First-principles data

1. amorphous phase of In-Ga-Zn-O with 2:3:1 cation stoichiometry, Ga atom (bonded to 5 O at 1.86 to 2.09 Å), pristine, quenched model 8: r2SCAN (remark: such values missed their lab check; a learned potential made the glass) C_Q (e²qQ/h) of ⁷¹Ga -19.8 MHz, asymmetry η<sub>Q</sub> of the quadrupole coupling tensor 0.54
2. zirconium disilicide (Cmcm), free-standing wire, 0.42 nm across and running along [100],, 3 atoms per unit cell, composition ZrSi<sub>2</sub>, T = 300 K, transport along the wire axis: PBEsol on rescaled r2SCAN geometries (remark: not checked against measurements; another spin state competes) ballistic quantum conductance at ΔE<sub>F</sub> = -0.2 eV 1.82 G₀, ballistic quantum conductance at ΔE<sub>F</sub> = -0.1 eV 1.53 G₀, ballistic quantum conductance at ΔE<sub>F</sub> = +0.1 eV 1.92 G₀, ballistic quantum conductance at ΔE<sub>F</sub> = +0.2 eV 2.83 G₀
3. ordered Hf<sub>0.5</sub>Zr<sub>0.5</sub>O<sub>2</sub> (Pc), La on the Zr site neighboring Si on the Hf site, polar orthorhombic phase, alternating Hf/Zr (001) layers, charge state -1: r2SCAN O Bader charge (one atom, 3.2 Å from the defect center) -1.29 e, Bader charge of one O atom 3.3 Å from the defect center (3rd highest of 3 distinct values at that distance) -1.52 e, QTAIM charge on one O atom 3.3 Å away from the defect center (2nd highest of the 3 different values there) -1.36 e, O Bader charge Q<sub>B</sub> (single atom, 3.3 Å from defect centre, max. value among 3 types there) -1.29 e, O Bader charge (one atom, 3.4 Å from the defect center) -1.31 e, O Bader charge (one atom, 3.9 Å from the defect center) -1.33 e
4. cubic yttrium oxide, Ca on the Y site neighboring a vacancy on the O sublattice, charge 0, spin 1/2, on the Y site with 6 O at a mean 2.28 Å, about C1 symmetry, nucleus: O with 4 Y at 2.23 to 2.30 Å, 2.23 Å from the atom with the most spin: r2SCAN on HSE06 geometries (remark: in a test radical the isotropic part was over 25% off the all-electron value) isotropic hyperfine parameter a for ¹⁷O -8.93 MHz, ¹⁷O dipolar hyperfine coupling T (A∥ = a<sub>iso</sub> + 2T) -1.78 MHz
5. the aqueous oxidation of the Ge-Si bond of GeH(SiH3)(OH)-SiH3 (a cluster model of SiGe) by ClO⁻, 3 further explicit waters, etchant at 1 mol/L, multistep oxidation: ωB97M-V/C-PCM//B3LYP-D4 (remark: this method missed its lab check; the change with temperature is unreliable; only the oxidant's O transfer was searched, and its Cl transfer may be much faster; ωB97M-V's barriers for Ge and SiGe are far above those from measured etch rates) log10 of the per-bond transition state theory rate in s⁻¹ at 80 °C in 1 M etchant 5.7
6. additional F atom in a-Ru<sub>37</sub>Ta<sub>37</sub>N<sub>26</sub>, in one cell, at the highest saddle of the easiest endless path, with nearby atoms Ta 2.07, Ta 2.12, Ru 2.17 Å away: r2SCAN (remark: a learned potential made the glass; no mode is imaginary here, as the unstable one also moves the host) F vibrational frequency (frozen host, lowest of three modes) 110 cm-1, ν<sub>2</sub> of F (fixed host, ν<sub>1</sub> ≤ ν<sub>2</sub> ≤ ν<sub>3</sub>) 300 cm-1, highest of the three F vibrational frequencies with host atoms fixed 487 cm-1
7. adsorbate-free TiN(100), one impact of a neutral 50 eV Ar atom, normal incidence, aimed at a point 0.1 Å from the middle of the widest gap between the top atoms, trajectory passing 1.40 Å and 1.58 Å from two topmost N atoms, slab at 0 K, at peak force on the projectile: PBEsol on r2SCAN geometries (remark: not checked against measurements; one trajectory, not a mean) potential energy V (zero for the slab at rest with the projectile far away) 19.34 eV
8. 4H-silicon carbide, Be on the Si site neighboring Ti on the Si site, hk configuration on Si sites, total magnetic moment 1 μ_B for q = -1 and 0 μ_B for q = -2: HSE06 (remark: such values missed their lab check) emission FWHM at 0 K for electron capture in charge state -1 0.53 eV